Calculated properties

formula, space group, method, refractive index at 589 nm (along b), refractive index at 589 nm (at 52° from c), refractive index at 589 nm (at 37° from a)
monoclinic C13H8CuN7S, "P21/m, No. 11", r2SCAN+rVV10 shifted to the HSE06 gap, 1.51, 2.01, 2.46